How well do first-principles methods describe δ-phase Y4Zr3O12?

Lattice constant a: calculated: hybrid DFT (HSE06) 5.627 Å | measured: 9.735 Å (δ-phase, rhombohedral, X-ray powder diffraction)
Lattice constant c: calculated: hybrid DFT (HSE06) 26.73 Å | measured: 9.109 Å (δ-phase, rhombohedral, X-ray powder diffraction)